According to PBE, HfTiO4 (space group Pmma) has a computed minimum direct energy gap of 2.191 eV.